First-principles data

Q: What does LDA give for intermetallic Au2AgSn (P-6m2, no. 187)?
A: The volume is 20.6 Å³/atom.

Q: What does PBEsol give for WTiGe2 (tungsten titanium germanide) (Pmm2, no. 25) (-0.75% [001] uniaxial strain)?
A: The volume is 15.3 Å³/atom.